Simulation summary

Q: What does GGA-PBEsol give for the Cl_O defect in OsO3 in Pm-3m, cubic (1-in-24 replacement) (remark: doubtful)?
A: The density of states within about 0.4 eV of the Fermi level is 0.444 states/eV per atom.

Q: What does vdW-DF give for the neutral v_W defect in NbWS4 in R3m, rhombohedral (24-atom host supercell)?
A: The density of states within about 0.4 eV of the Fermi level is 0.662 states/eV per atom.

Task: estimate the GGA-PBEsol result for the Ta_Nb defect in NbV3O8 in C2/m, monoclinic (1-in-4 replacement).
Answer: density of states within about 0.4 eV of the Fermi level 0.514 states/eV per atom, spin polarisation near the Fermi level 84.72 %, net spin moment of the cell 15.99 μB and largest spin moment on one atom 1.048 μB

Task: estimate the BLYP result for F substituting for C in TiTaC2 in R-3m (1 in 14).
Answer: density of states within about 0.4 eV of the Fermi level 0.296 states/eV per atom

Task: estimate the GGA-PBEsol result for the Ga_Al defect (next to 6 Al, 6 Ni and 1 Pt) in PtNi3Al4 in R3, rhombohedral (12.5% Ga doping) (remark: doubtful).
Answer: density of states within about 0.4 eV of the Fermi level 0.264 states/eV per atom

Q: What does PW91 give for Zr3WCoRuSi3 in Pm, monoclinic?
A: The density of states within about 0.4 eV of the Fermi level is 0.505 states/eV per atom and the energy of mixing from Zr3WRu2Si3 and Zr3WCo2Si3 in the Amm2 structure is -0.419 meV/atom.

Task: estimate the GGA-PBE result for the P_C defect in Ga2CO in P3m1, trigonal (1-in-9 replacement).
Answer: density of states within about 0.4 eV of the Fermi level 0.101 states/eV per atom

Q: What does WC give for NaSn3 in Pm-3m, cubic?
A: The density of states within about 0.4 eV of the Fermi level is 0.450 states/eV per atom.

Task: estimate the PBE+D3(BJ) result for WTaS3Se in Pm, monoclinic.
Answer: density of states within about 0.4 eV of the Fermi level 0.421 states/eV per atom

Q: What does GGA-PBE give for the neutral C_i defect in beta-MoGe2 (27-atom host supercell)?
A: The density of states within about 0.4 eV of the Fermi level is 0.273 states/eV per atom.

Task: estimate the r²SCAN result for Hf3TiN2 in Cc, monoclinic.
Answer: density of states within about 0.4 eV of the Fermi level 0.416 states/eV per atom

Q: What does vdW-DF-cx give for the neutral v_Pd defect (8-fold site) in SrPd5 in P6/mmm, hexagonal (36-atom host supercell)?
A: The density of states within about 0.4 eV of the Fermi level is 0.808 states/eV per atom.